DFT results

C_O defect near the interface between amorphous HfO₂ and the amorphous In₃GaZn₂O₈ beneath it, depth in a-In₃GaZn₂O₈ = 2.5 Å, relative to interface 1 | HSE (remark: one site in one model; one charge is only metastable; the glass itself may hold the carrier; includes a wider rearrangement of the stack; this method missed its lab check) | trap energy E_T − E_V for the +1/0 transition, with respect to the a-In₃GaZn₂O₈ valence band: 3.06 eV | trap energy E_T − E_V for the 0/-1 transition, with respect to the a-In₃GaZn₂O₈ valence band: 2.96 eV
N_O defect near the interface between amorphous Al₂O₃ and the amorphous In₃GaZn₂O₈ beneath it, depth in a-In₃GaZn₂O₈ = 0.1 Å, relative to interface 1 | r²SCAN (remark: one site in one model; the glass itself may hold the carrier; includes a wider rearrangement of the stack; an unsure charge correction; its depth differs with its charge; the same calculation in HSE06 missed its lab check) | trap energy E_T − E_V for the +5/+4 transition, with respect to the a-In₃GaZn₂O₈ valence band: 0.21 eV | trap energy E_T − E_V for the +4/+3 transition, with respect to the a-In₃GaZn₂O₈ valence band: 1.12 eV | trap energy E_T − E_V for the +4/-1 transition, with respect to the a-In₃GaZn₂O₈ valence band: 1.08 eV | trap energy E_T − E_V for the +3/-1 transition, with respect to the a-In₃GaZn₂O₈ valence band: 1.07 eV